Computed values

compound	symmetry	method	me* [m₀]
Rb2Ge2Se5	I-42m, No. 121	r²SCAN+rVV10, without spin-orbit coupling, over all directions	0.46